First-principles data

monoclinic Li2Cr2O7 (lithium dichromate) (space group P2_1/c) / r2SCAN+rVV10 / formation energy: -2.00 eV per atom
orthorhombic Sc2GeSe (space group Cmcm) / r²SCAN / formation energy: -1.39 eV per atom
tetragonal Hf3Os2Pd2 (space group I4/mmm) / r²SCAN / bulk modulus: 208 GPa
orthorhombic LaGe (lanthanum monogermanide) (space group Cmcm) / r²SCAN / bulk modulus: 67 GPa
Y2Cu2O2(OH)SeS (space group R-3m) / r2SCAN+rVV10 / formation energy: -2.08 eV per atom
rhombohedral KSmTe2 (space group R-3m) / r2SCAN+rVV10 / shear modulus: 20 GPa / Young's modulus: 49 GPa
monoclinic MnH4P2O6 (20-1) surface (space group C2/c) / r2SCAN+U+rVV10 / surface energy: 0.24 J/m²
monoclinic ScH2Br (space group P2_1/c), V_{Sc}^{0}, Sc-rich regime / r²SCAN / formation energy: 4.80 eV